Calculated properties

formula, case, theory, remark, enthalpy at 298 K relative to the separated reactants [kJ/mol]
reactant complex of the gas-phase insertion MoHCp(CO)3 + SiF2 → Mo(SiHF2)Cp(CO)3, S = 0, PW6B95-D3(BJ)//ωB97X-D3(BJ), not checked against measurements, -31.7